Simulation summary

In4N3P [P3m1], neutral P vacancy, 32-atom cell, from the pure elements by PBEsol → E_f 0.27 eV